| Crystal | Symmetry | Method | Fermi velocity (RMS average) [10⁵ m/s] | ω_p (E ∥ a) [eV] | Plasma energy along the b direction [eV] | Plasma frequency along the c axis [eV] |
|---|---|---|---|---|---|---|
| BaLaNb2O6 | Cmmm | r2SCAN | 5.03 | 3.87 | 1.26 | 4.95 |
| Sr5Ga3 | I4/mcm | r2SCAN | 2.54 | 1.82 | 1.82 | 1.39 |
| ZrCu4Si3 | P4/mmm, tetragonal | r2SCAN | 8.48 | 5.79 | 5.79 | 3.59 |
| Sc3RuC4 | Immm, orthorhombic | r2SCAN | 3.38 | 2.88 | 3.62 | 1.70 |
| MoB3 | R-3m | r2SCAN | 5.30 | 2.95 | 2.95 | 3.01 |
| LiCu2Si | Fm-3m, cubic | r2SCAN | 11.10 | 7.78 | 7.78 | 7.78 |
| Nb2InB | P63/mmc, hexagonal | r2SCAN | 4.84 | 3.00 | 3.00 | 3.03 |
| Sc2HfSe4 | Cmmm | r2SCAN | 5.21 | 3.48 | 3.79 | 4.26 |
| W2Si | I4/mcm, tetragonal | r2SCAN | 5.61 | 4.86 | 4.86 | 6.62 |
| Ti6N | P-31m | r2SCAN | 1.97 | 2.06 | 2.06 | 2.58 |
| MgAg2Cd | Fm-3m, cubic | r2SCAN | 14.45 | 8.73 | 8.73 | 8.73 |
| MoRu3 | P63/mmc, hexagonal | r2SCAN | 4.14 | 4.99 | 4.99 | 6.80 |